Calculated properties

* aluminum (111) surface, bare before adsorption, with 14.5 × 10¹⁴ Br atoms/cm² adsorbed, reaction Br(g) → Br(surface), 0.83 nm² cell: r²SCAN+rVV10 (remark: this method missed its lab check; a rebuilt layer, which a real surface needn't reach) cumulative average reaction energy up to this coverage, starting from zero -2.99 eV
* α-quartz SiO2(0001) after exchange of 3.5 O/nm² for Cl at a Cl:O ratio of 2:1, starting from the bare siloxane termination, reaction O(surface) + 2 HCl(g) → 2 Cl(surface) + H2O(g), 1.44 nm² cell: HSE06//r²SCAN+rVV10 (remark: not checked against measurements; a rebuilt layer, which a real surface needn't reach) cumulative average reaction energy up to this coverage, starting from zero 0.22 eV, mean energy change of the reaction on going from 2.8 nm⁻² to this coverage -0.45 eV